DFT results

When CH3 on the hfac-covered Ir(211) surface (1.6 hfac nm⁻²) (1.82 nm² cell, hfac: hexafluoroacetylacetonate) is calculated with r²SCAN+rVV10//rev-vdW-DF2 (remark: the same calculation in rev-vdW-DF2 missed its lab check on clean surfaces; the clean surface's cell may differ in width), the change in adsorption energy from the clean surface (positive if weaker) is -0.03 eV.

We ran r²SCAN+rVV10//rev-vdW-DF2 on SiH2I adsorbed on Si-terminated CoSi2(111) precovered with 2.7 Me-amd per nm² (1.49 nm² cell, Me-amd: N,N'-dimethylacetamidinate) (remark: the same calculation in rev-vdW-DF2 missed its lab check on clean surfaces; an adsorbed state may be short-lived; the layer has a lower arrangement that the search missed; the clean surface's cell may differ in width) and found that its change in adsorption energy from the clean surface (positive if weaker) is -0.08 eV.

We ran r²SCAN+rVV10//rev-vdW-DF2 on SiH(CH3)3 on Ru(0001) in the presence of preadsorbed acac (2.5 ligands/nm²) (1.59 nm² cell, acac: acetylacetonate) (remark: the same calculation in rev-vdW-DF2 missed its lab check on clean surfaces; it may split as it lands; the clean surface's cell may differ in width) and found that its change in adsorption energy from the clean surface (positive if weaker) is 0.12 eV.